Calculated properties

Task: estimate the r2SCAN result for the 193Ir Mössbauer spectrum of MgIr3Al2 (space group P4/mmm).
Answer: average Mössbauer isomer shift (IS) referenced to iridium metal -0.39 mm/s

Q: What does r²SCAN+rVV10 shifted to the HSE06 gap give for C22H18O6 (space group C2)?
A: The refractive index along the b axis at 589 nm is 1.66, the refractive index for 589 nm light polarised at an angle of 9° to the a-axis is 1.97 and the n (λ = 589 nm, E nearly ⊥ ab) is 2.15.

Task: estimate the r²SCAN+rVV10 result for C2H6N4NaO4P (space group C2/c).
Answer: bulk modulus divided by modulus of rigidity 2.49, longitudinal sound velocity 4.60 km s⁻¹, vt 2.35 km s⁻¹, mean sound velocity vm 2.63 km s⁻¹, ΘD 371 K and amorphous limit of the lattice thermal conductivity 1.2 W/m·K

Task: estimate the r2SCAN result for Zr₂CrCo₃ (space group R3̄m, rhombohedral).
Answer: Drude plasma frequency 3.27 eV, r.m.s. Fermi speed 2.83 ×10⁵ m/s, ρ0λ product 13.8 ×10⁻¹⁶ Ω m², minimum plasma frequency 3.16 eV, maximum plasma energy ħω_p 3.32 eV and ρ0λ along the best axis 13.3 ×10⁻¹⁶ Ω m²

Q: What does r2SCAN give for Cu₃Rh₃Se₈ (space group R3̄m, rhombohedral)?
A: The Cu 3d orbital occupancy per atom is 9.6, the mean energy of the filled copper 3d states measured from the Fermi level is -2.88 eV, the Rh 4d orbital occupancy per atom is 7.9, the mean energy of the filled rhodium 4d states measured from the Fermi level is -2.68 eV, the Se 4p orbital occupancy per atom is 4.4 and the mean energy of the filled selenium 4p states measured from the Fermi level is -3.56 eV.

Q: What does r2SCAN give for Sc₃Co₈Al (space group R3m, rhombohedral)?
A: The saturation magnetization is 0.77 T and the spin polarization P at the Fermi energy is -53 %.

Task: estimate the r2SCAN result for Ti₃Ni₂Al₃ (space group P6̄2m, hexagonal).
Answer: E_form -0.5 eV per atom

Task: estimate the r²SCAN+U result for EuCuP₂O₇ (space group P1̄, triclinic).
Answer: site-projected magnetic moment of Eu 6.41 Bohr magnetons and site-projected magnetic moment of Cu -0.45 Bohr magnetons

Q: What does r2SCAN give for ScHfIn₂ (space group P4/mmm, tetragonal)?
A: The largest magnetic moment from the spin density integrated over an atomic sphere is 0.45 Bohr magnetons.

Q: What does r2SCAN give for the Mössbauer signal from 197Au nuclei in TaNi₄Au (space group F4̄3m, cubic)?
A: The Mössbauer quadrupole splitting of gold is 0.00 mm/s.

Task: estimate the r²SCAN+rVV10 result for Er₄O₃Br₄ (space group Pmm2, orthorhombic).
Answer: electron effective mass along the a axis 0.75 m0, electron effective mass me* along the b direction 0.84 m0 and c-axis electron effective mass 0.93 m0

Task: estimate the r²SCAN+rVV10 result for LaAg₃Cl₆ (space group R3̄, rhombohedral).
Answer: Cl quadrupolar coupling constant CQ (absolute value) 5.14 MHz and Cl NQR frequency ν_NQR (highest line) 2.74 MHz

Q: What does r2SCAN give for HfAu₂Zn (space group Fm3̄m, cubic)?
A: The Hf 5d partial density of states at the Fermi level per eV per Hf atom is 0.89, the Au 5d partial density of states at the Fermi level per eV per Au atom is 0.097 and the Zn 3d partial density of states at the Fermi level per eV per Zn atom is 0.007.

Q: What does r2SCAN give for Sc₂MgNi₃ (space group P4/mmm, tetragonal)?
A: The dNN(Mg–Ni) is 2.68 Å and the dNN(Sc–Ni) is 2.68 Å.

Task: estimate the r²SCAN+rVV10 result for Y₅Ge₂Sb₂ (space group Cmce, orthorhombic).
Answer: R at λ = 450 nm 37 %, R at λ = 550 nm 43 %, R at λ = 633 nm 45 % and R at λ = 650 nm 44 %

Task: estimate the r²SCAN+U+rVV10 result for Tl₂NiCl₅ (space group P4/mmm, tetragonal).
Answer: Ni-projected spin moment magnitude from a calculation with spin-orbit coupling 1.09 Bohr magnetons